DFT results

| formula | method | remark | lg(k_fwd/s⁻¹) at 200 °C | lg(k_fwd/s⁻¹) at 300 °C | lg(k_fwd/s⁻¹) at 400 °C | log10 of the reverse rate coefficient in s⁻¹ per surface site at 300 °C, for unit coverages of the reacting species |
|---|---|---|---|---|---|---|
| SiCl_ads → Cl_ads + Si_ads on the (111) surface of molybdenum | harmonic transition-state theory on RPBE//rev-vdW-DF2 | no saddle was found on the path | 13.0 | 13.1 | 13.1 | 4.0 |